{"formula": "LuNiPb", "sg": "P6₃mc", "xc": "optB88-vdW", "mean density of states in a window of roughly ±0.2 eV centred on EF [states/eV per atom]": 0.775}
{"formula": "PdS2", "sg": "Pnnm", "case": "+3.6% biaxial strain in the (100) plane, other dimensions held", "xc": "revTPSS", "mean density of states in a window of roughly ±0.2 eV centred on EF [states/eV per atom]": 0.574}